crystal & case & theory & remark & result \\
\hline
a-In-Ga-O (cation ratio In:Ga = 1:5) & O atom (neighbours Ga at 1.82 Å (which has 4 O), Ga at 1.89 Å (5 O), In at 2.14 Å (6 O)), defect-free, melt-quenched sample 6, broadened by 1 eV, energy scale aligned to the experimental peak of ZnO & r2SCAN with half a core hole & not checked against measurements; a learned potential made the glass & O K-edge XANES peak height (absolute cross section, peak 1 of 3) 0.98 Mb; O K-edge XAS peak cross-section (peak 2 of 3) 0.92 Mb; peak absorption cross section σ_peak at the oxygen K edge (3rd peak out of 3) 1.27 Mb \\
a-Ga-Zn-O (cation ratio Ga:Zn = 1:2) & O atom (neighbours Zn at 1.94 Å (which has 4 O), Zn at 1.95 Å (4 O), Zn at 1.96 Å (4 O), Zn at 2.10 Å (5 O)), defect-free, melt-quenched sample 3, broadened by 1 eV, energy scale aligned to the experimental peak of ZnO & r2SCAN with a full core hole & not checked against measurements; a learned potential made the glass & O K-edge XANES peak height (absolute cross section, peak 1 of 2) 1.15 Mb; O K-edge XAS peak cross-section (peak 2 of 2) 0.44 Mb \\
In-Ga-Zn oxide (amorphous, 1:2:1 metal atomic ratio) & O atom (neighbours Ga at 1.90 Å (which has 4 O), Zn at 1.99 Å (4 O), Zn at 2.00 Å (5 O), In at 2.19 Å (5 O)), defect-free, quenched sample 5, rearranged to a lower-energy structure, broadened by 1 eV, energy axis aligned to the experimental ZnO peak & r2SCAN with a full core hole & not checked against measurements; a learned potential made the glass & O K-edge XANES peak height (absolute cross section, peak 1 of 2) 1.36 Mb; O K-edge XAS peak cross-section (peak 2 of 2) 0.61 Mb \\
In-Ga-Zn oxide (amorphous, 2:2:1 metal atomic ratio) & O atom (of a hydroxyl; neighbours Zn at 1.99 Å (which has 4 O), In at 2.12 Å (6 O), In at 2.55 Å (6 O); H at 0.985 Å; 0.98 Å from the defect) at interstitial H (charge +1; as a hydroxyl; nearest metals Zn at 2.5 Å, Zn at 2.7 Å, Ga at 2.8 Å, In at 2.8 Å and In at 2.9 Å), spectrum broadened by 1 eV, photon energies calibrated using the experimental ZnO peak & r2SCAN with half a core hole & not checked against measurements; a learned potential made the glass & O K-edge XANES peak height (absolute cross section, peak 1 of 3) 0.63 Mb; O K-edge XAS peak cross-section (peak 2 of 3) 1.40 Mb; peak absorption cross section σ_peak at the oxygen K edge (3rd peak out of 3) 1.32 Mb \\
In-Ga-Zn oxide (amorphous, 3:2:1 metal atomic ratio) & O atom (of a hydroxyl; neighbours Ga at 1.88 Å (which has 4 O), Zn at 2.07 Å (5 O); H at 0.969 Å; 0.97 Å from the defect) at interstitial H (charge +1; as a hydroxyl; nearest metals Ga at 2.4 Å, Zn at 2.5 Å, Ga at 2.8 Å, Zn at 2.9 Å and Ga at 3.1 Å), spectrum broadened by 1 eV, photon energies calibrated using the experimental ZnO peak & r2SCAN with a full core hole & not checked against measurements; a learned potential made the glass & O K-edge XANES peak height (absolute cross section, peak 1 of 2) 1.60 Mb; O K-edge XAS peak cross-section (peak 2 of 2) 0.88 Mb \\
amorphous In-Ga-Zn oxide (In:Ga:Zn = 1:3:6) & O atom (neighbours Zn at 2.04 Å (which has 5 O), Zn at 2.07 Å (4 O), In at 2.08 Å (5 O), Zn at 2.15 Å (4 O); 2.41 Å from the defect) at an O vacancy (charge +2; the missing O was bonded to 1 In and 3 Zn; nearest metals Zn at 2.2 Å, Zn at 2.2 Å, Zn at 2.3 Å, In at 2.4 Å and Zn at 3.0 Å), 1 eV broadening, energy scale calibrated to ZnO's measured peak & r2SCAN with half a core hole & not checked against measurements; a learned potential made the glass; includes a lasting rearrangement of the glass & O K-edge XANES peak height (absolute cross section, peak 1 of 4) 1.24 Mb; O K-edge XAS peak cross-section (peak 2 of 4) 0.92 Mb; peak absorption cross section σ_peak at the oxygen K edge (3rd peak out of 4) 0.75 Mb; cross section at the 4th of 4 maxima in the O K-edge XANES 0.53 Mb \\
amorphous In-Zn oxide (In:Zn = 1:5) & O atom (neighbours Zn at 1.93 Å (which has 4 O), Zn at 1.94 Å (4 O), Zn at 2.01 Å (5 O), Zn at 2.18 Å (5 O)), defect-free, quenched sample 2, 1 eV broadening, energy scale calibrated to ZnO's measured peak & r2SCAN with a full core hole & not checked against measurements; a learned potential made the glass & O K-edge XANES peak height (absolute cross section, peak 1 of 3) 1.08 Mb; O K-edge XAS peak cross-section (peak 2 of 3) 1.02 Mb; peak absorption cross section σ_peak at the oxygen K edge (3rd peak out of 3) 0.47 Mb \\
In-Ga-Zn oxide (amorphous, 2:1:3 metal atomic ratio) & O atom (neighbours Ga at 1.84 Å (which has 4 O), Zn at 2.03 Å (4 O), In at 2.17 Å (6 O), In at 2.20 Å (6 O)), defect-free, melt-quenched sample 3, broadened by 1 eV, energy scale aligned to the experimental peak of ZnO & r2SCAN with a full core hole & not checked against measurements; a learned potential made the glass & O K-edge XANES peak height (absolute cross section, peak 1 of 4) 1.08 Mb; O K-edge XAS peak cross-section (peak 2 of 4) 1.01 Mb; peak absorption cross section σ_peak at the oxygen K edge (3rd peak out of 4) 0.72 Mb; cross section at the 4th of 4 maxima in the O K-edge XANES 0.39 Mb \\
In-Ga-Zn oxide (amorphous, 1:1:2 metal atomic ratio) & O atom (neighbours Zn at 1.89 Å (which has 4 O), Zn at 1.96 Å (4 O), In at 2.14 Å (5 O); 2.31 Å from the defect) at an O vacancy (charge +2; the missing O was bonded to 2 In and 2 Zn; nearest metals Zn at 2.3 Å, In at 2.3 Å, In at 2.3 Å, Zn at 2.8 Å and Zn at 3.2 Å), spectrum broadened by 1 eV, photon energies calibrated using the experimental ZnO peak & LAK with a full core hole on r2SCAN geometries & not checked against measurements; a learned potential made the glass & O K-edge XANES peak height (absolute cross section, peak 1 of 4) 0.96 Mb; O K-edge XAS peak cross-section (peak 2 of 4) 0.72 Mb; peak absorption cross section σ_peak at the oxygen K edge (3rd peak out of 4) 0.46 Mb; cross section at the 4th of 4 maxima in the O K-edge XANES 0.54 Mb \\
In-Ga-Zn oxide (amorphous, 1:4:1 metal atomic ratio) & O atom (neighbours Ga at 1.83 Å (which has 4 O), Ga at 1.87 Å (5 O), Ga at 2.01 Å (6 O)), defect-free, melt-quenched sample 2, broadened by 1 eV, energy scale aligned to the experimental peak of ZnO & r2SCAN with a full core hole & not checked against measurements; a learned potential made the glass & O K-edge XANES peak height (absolute cross section, peak 1 of 2) 1.40 Mb; O K-edge XAS peak cross-section (peak 2 of 2) 0.68 Mb \\
amorphous In-Zn oxide (In:Zn = 5:1) & O atom (neighbours In at 2.05 Å (which has 5 O), In at 2.11 Å (6 O), In at 2.12 Å (6 O)), defect-free, quenched sample 1, 1 eV broadening, energy scale calibrated to ZnO's measured peak & r2SCAN with half a core hole & not checked against measurements; a learned potential made the glass & O K-edge XANES peak height (absolute cross section, peak 1 of 2) 0.88 Mb; O K-edge XAS peak cross-section (peak 2 of 2) 1.04 Mb \\
a-Ga-Zn-O (cation ratio Ga:Zn = 5:1) & O atom (neighbours Ga at 1.86 Å (which has 4 O), Ga at 1.89 Å (4 O), Zn at 1.99 Å (4 O); 2.47 Å from the defect) at an O vacancy (charge +2; the missing O was bonded to 2 Ga and 1 Zn; nearest metals Zn at 2.1 Å, Ga at 2.4 Å, Ga at 2.6 Å, Ga at 2.9 Å and Ga at 3.2 Å), spectrum broadened by 1 eV, photon energies calibrated using the experimental ZnO peak & LAK with a full core hole on r2SCAN geometries & not checked against measurements; a learned potential made the glass & O K-edge XANES peak height (absolute cross section, peak 1 of 3) 1.50 Mb; O K-edge XAS peak cross-section (peak 2 of 3) 0.54 Mb; peak absorption cross section σ_peak at the oxygen K edge (3rd peak out of 3) 0.42 Mb \\
amorphous In-Ga-Zn oxide (In:Ga:Zn = 1:3:2) & O atom (neighbours Ga at 1.83 Å (which has 4 O), Zn at 2.03 Å (5 O), In at 2.14 Å (5 O)), defect-free, quenched sample 6, 1 eV broadening, energy scale calibrated to ZnO's measured peak & r2SCAN with a full core hole & not checked against measurements; a learned potential made the glass & O K-edge XANES peak height (absolute cross section, peak 1 of 3) 0.94 Mb; O K-edge XAS peak cross-section (peak 2 of 3) 0.81 Mb; peak absorption cross section σ_peak at the oxygen K edge (3rd peak out of 3) 0.62 Mb \\
a-In-Ga-O (cation ratio In:Ga = 3:1) & O atom (neighbours Ga at 1.88 Å (which has 4 O), Ga at 2.15 Å (6 O), In at 2.18 Å (6 O), In at 2.38 Å (6 O)), defect-free, melt-quenched sample 5, broadened by 1 eV, energy scale aligned to the experimental peak of ZnO & LAK with a full core hole on r2SCAN geometries & not checked against measurements; a learned potential made the glass & O K-edge XANES peak height (absolute cross section, peak 1 of 3) 1.11 Mb; O K-edge XAS peak cross-section (peak 2 of 3) 0.80 Mb; peak absorption cross section σ_peak at the oxygen K edge (3rd peak out of 3) 0.62 Mb \\
amorphous In-Ga-Zn oxide (In:Ga:Zn = 2:3:1) & O atom (of a hydroxyl; neighbours Ga at 1.85 Å (which has 4 O), In at 2.21 Å (6 O); H at 1.000 Å; 1.0 Å from the defect) at interstitial H (charge +1; as a hydroxyl; nearest metals Ga at 2.4 Å, In at 2.6 Å, In at 2.9 Å, Zn at 3.0 Å and Ga at 3.1 Å), 1 eV broadening, energy scale calibrated to ZnO's measured peak & r2SCAN with a full core hole & not checked against measurements; a learned potential made the glass; includes a lasting rearrangement of the glass & O K-edge XANES peak height (absolute cross section, peak 1 of 3) 0.82 Mb; O K-edge XAS peak cross-section (peak 2 of 3) 1.29 Mb; peak absorption cross section σ_peak at the oxygen K edge (3rd peak out of 3) 0.55 Mb \\
a-In-Ga-O (cation ratio In:Ga = 2:1) & O atom (neighbours Ga at 2.04 Å (which has 5 O), In at 2.25 Å (6 O), In at 2.28 Å (6 O), In at 2.32 Å (6 O)), defect-free, melt-quenched sample 6, broadened by 1 eV, energy scale aligned to the experimental peak of ZnO & LAK with a full core hole on r2SCAN geometries & not checked against measurements; a learned potential made the glass & O K-edge XANES peak height (absolute cross section, peak 1 of 2) 1.05 Mb; O K-edge XAS peak cross-section (peak 2 of 2) 0.77 Mb \\